| compound | space group | functional | result |
|---|---|---|---|
| CrI2·2H2O | C2/m | r²SCAN+U+rVV10 shifted to the HSE06 gap | n (E ∥ b, λ = 589 nm) 1.84; refractive index at 589 nm at 17° to the c axis 2.03; refractive index at 589 nm in a direction 23° from the a axis 2.06 |
| RbDy(CO3)2 | C2/c | r²SCAN shifted to the HSE06 gap | refractive index at 589 nm at 21° to the c axis 1.59; n (E ∥ b, λ = 589 nm) 1.68; refractive index at 589 nm in a direction 42° from the a axis 1.70 |
| KMgNpTe3 | P21/m | r²SCAN+rVV10 shifted to the HSE06 gap | refractive index at 589 nm at 16° to the c axis 2.53; n (E ∥ b, λ = 589 nm) 2.88; refractive index at 589 nm in a direction 31° from the a axis 2.94 |
| Sr3Fe2WO9 | C2/m | r²SCAN+U shifted to the HSE06 gap | n (E ∥ b, λ = 589 nm) 2.27; refractive index at 589 nm in a direction 48° from the a axis 2.28; refractive index at 589 nm at 29° to the c axis 2.29 |
| CsRe3S4Br2 | P21/c | r²SCAN+rVV10 shifted to the HSE06 gap | n (E ∥ b, λ = 589 nm) 2.75; refractive index at 589 nm at 36° to the c axis 2.79; refractive index at 589 nm in a direction 12° from the a axis 2.94 |
| Rb2LaGdO4 | P-3m1 | r²SCAN shifted to the HSE06 gap | ordinary-ray index of refraction at a wavelength of 589 nm 1.92; c-axis refractive index at 589 nm 1.84 |
| Li2MnSnS4 | Pc | r²SCAN shifted to the HSE06 gap | refractive index at 589 nm nearly normal to the ab plane 2.22; n (E ∥ b, λ = 589 nm) 2.26; refractive index at 589 nm in a direction 5° from the a axis 2.27 |
| Ba6AsSe3S2 | C2/m | r²SCAN+rVV10 shifted to the HSE06 gap | refractive index at 589 nm at 4° to the c axis 2.30; n (E ∥ b, λ = 589 nm) 2.47; refractive index at 589 nm nearly normal to the bc plane 2.48 |